DFT results

Compound; Space group; Case; expt.; Method; Remark; Conduction-band effective mass [m_0]
Sn2Ge2SSe3; Pm, No. 6; [001], [100] shear strain component = +2.25%; -; PBE; -; 0.30
WMoS2Se2; P3m1, No. 156; -1% uniaxial strain parallel to [11-20]; -; GLLB-SC; doubtful; 0.52
Ba2CoSe2O6Cl2; Pnnm; -0.5% uniaxial strain along [010]; -; PBEsol; doubtful; 5.49
B2NP; P3m1, No. 156; -; -; r2SCAN; -; 0.41
Cs2LiInCl6; P4/mmm, No. 123; (001) biaxial strain, ε = +1.6%; -; r2SCAN; -; 0.65
LaBi2AlO6; Pmn21, No. 31; -; -; r2SCAN; -; 0.89
InB7N8; Cmm2, No. 35; -; -; PBE+D3(BJ); -; 0.74
Ba2PbTiO6; Pmm2; -2.4% uniaxial strain along [100]; -; PBEsol; -; 0.29
wurtzite-derived ZnSiN2; -; -0.75% uniaxial strain parallel to [100]; -; PBEsol; -; 0.33
MgTi2P2O10; P21/c; +2.25% shear strain between [010] and [100]; -; PBE; doubtful; 3.34
SnSiC2; P3m1, No. 156; -; -; GLLB-SC; -; 0.34
LaGaO3; Imma, No. 74; -1.5% uniaxial strain parallel to [001]; -; PBE+D3; -; 0.39
Ca2HfSnO6; Amm2, No. 38; -; -; PBE; -; 0.37
MgZn3O4; P3m1, No. 156; (0001) biaxial strain, ε = -1.5%; -; PBE+D4; -; 0.20
HfSn3S8; R-3m, No. 166; -1.5% [1-100] uniaxial strain, lateral dimensions fixed; -; PBE; -; 0.41
Cd3SSe2; R3, No. 146; (0001) biaxial strain, ε = +1%; -; PBE+D3(BJ); -; 0.08
MoSeTe; P-6m2, No. 187; -; -; r2SCAN+D3(BJ); -; 0.65
spinel Si3N4; -; (110) biaxial strain, ε = +1.6%; Si3N4 (amorphous): electron mass = 0.5 m_e (film, approximate value); GFN1-xTB (tight binding); -; 1.00
Sr2AlTaO6; P4/mmm; -; -; PBE; doubtful; 0.43
RbBSe3; P21/c; -0.8% biaxial strain in the (100) plane; -; PBEsol; -; 0.88
GeF2; P212121; +4.5% uniaxial strain along [001], other dimensions held; -; PBE; -; 1.15
GaBAsSb; R3m, No. 160; -; -; PBE+D3; -; 0.31
Pb2ZrHfO6; I4mm, No. 107; -; -; vdW-DF-cx; -; 0.31
Pb2ZrTiO6; Amm2, No. 38; (001) biaxial strain, ε = +2.25%; -; PBEsol; doubtful; 0.47